Simulation summary

formula; case; theory; interatomic distance of the newly created Si-C bond in the reaction product [Å]; interatomic distance of the newly created H-Si bond in the reaction product [Å]
otherwise H-terminated 4H-SiC(11-20); "reaction SiH4(g) → SiH3* + H* (dissociative adsorption; SiH3 goes to the C atom and H to the Si atom) at two bonded surface atoms (bare Si and bare C), lateral cell area of 1.07 nm²"; r²SCAN+rVV10; 1.91; 1.49